First-principles data

Formula & Space group & Functional & Re ε$_{r}$ at 633 nm wavelength & Imaginary dielectric function ε$_{2}$(633 nm) \\
\hline
Ca2Ag2Si & C2/c & r2SCAN & -6.1 & 19 \\
GaAl$_{2}$ & Pnma & r2SCAN & -61 & 27 \\
La$_{2}$Pd$_{3}$PtAl$_{4}$ & P$\bar{4}$m2 & r2SCAN & -7.4 & 13 \\
Ag$_{2}$AuSiSe$_{4}$ & I$\bar{4}$2m & r2SCAN+rVV10 & 6.3 & 2.9 \\
Dy$_{2}$AlGe$_{2}$ & P4/mbm & r2SCAN & 12 & 27 \\
ZrAuZn$_{2}$ & F$\bar{4}$3m & r2SCAN & 0.06 & 19 \\
Ca$_{2}$AuGa$_{7}$ & P4mm & r2SCAN & -2.6 & 31 \\
La$_{2}$CoPtN & P4/mmm & r2SCAN & 0.12 & 17 \\
Ba$_{6}$Ga$_{2}$NF & Fm$\bar{3}$m & r2SCAN+rVV10 & 1.5 & 9.9 \\
Ta$_{2}$BeP & P2$_{1}$/m & r2SCAN & 3.2 & 20 \\
CaZrPt$_{2}$Ga$_{2}$ & P$\bar{3}$m1 & r2SCAN & 2.9 & 9.9 \\
MgRh$_{2}$Ga$_{2}$ & P4/mbm & r2SCAN & -1.3 & 17 \\
NbWMo6 & P4/mmm & r2SCAN & -1.1 & 28 \\
NiRh$_{3}$ & Pmmm & r2SCAN & -33 & 32 \\
ScAuSi & P$\bar{6}$m2 & r2SCAN & 4.6 & 18 \\
MgPd$_{5}$Ga & P4/mmm & r2SCAN & -5.0 & 20 \\
CaIrPtGa$_{2}$ & P4/nmm & r2SCAN & -8.1 & 20 \\
LaY$_{2}$In & Immm & r2SCAN & -3.4 & 20 \\
Pd$_{5}$AgAs & P4/mmm & r2SCAN & -2.2 & 18 \\
CsIrP & P4/nmm & r2SCAN+rVV10 & 4.3 & 4.9 \\
BaIn$_{3}$Ga & Cmcm & r2SCAN & 0.20 & 26 \\
LaPdCu$_{2}$Ga$_{2}$ & Cmmm & r2SCAN & -5.5 & 14 \\
BaCu$_{4}$Si$_{2}$ & Cmmm & r2SCAN & -2.0 & 15 \\
SrNiSn$_{3}$ & I4mm & r2SCAN & -2.4 & 26 \\
Cu$_{4}$Zn & C2/m & r2SCAN & -13 & 3.6 \\
ThCuSi & P$\bar{6}$m2 & r2SCAN & 5.0 & 19 \\
DyGa$_{3}$ & R$\bar{3}$m & r2SCAN & -13 & 35 \\
ZrNiCuAl & F-43m & r2SCAN & 2.5 & 14 \\
La3Rh2PtIn3 & P-62m & r2SCAN & 3.0 & 20 \\
Pd9In2Sb & P4/mmm & r2SCAN & -9.0 & 28 \\
Ba$_{2}$AuGa$_{7}$ & P4mm & r2SCAN & -3.1 & 22 \\
Sr$_{4}$RhGa$_{3}$ & Pmm2 & r2SCAN & -1.5 & 13 \\